DFT results

According to optB88-vdW//rev-vdW-DF2, the reaction Al(CH3CH(CH2)CH3)2(CH3)* → Al(CH3CH(CH2)CH3)(CH3)* + CH3CH(CH2)CH3* on Al-terminated D023-ZrAl3(110) (remark: the same calculation in rev-vdW-DF2 missed its lab check; no saddle, as the path falls straight to the products) has an energy of the proposed path's top above the adsorbed reactant of 0.09 eV and an energy of the proposed path's top relative to the gas-phase reactant of -1.37 eV.

According to optB88-vdW//rev-vdW-DF2, the reaction Ni(iPr-amd)2* → Ni(iPr-amd)* + iPr-amd* on Al/Ni-terminated NiAl(110) precovered with 0.6 iPr-amd per nm² (1.64 nm² cell, iPr-amd: N,N'-diisopropylacetamidinate) (remark: the same calculation in rev-vdW-DF2 missed its lab check on clean surfaces' barriers; the layer rearranges into a higher form than its reference, and a lower one may exist; the barrier may be far too high, as the path may not begin at the reactant's lowest pose; the barrier may be far too high, as the top wasn't joined to the reactant; no saddle, as the path falls straight to the products) has an energy of the proposed path's top above the adsorbed reactant of 0.91 eV.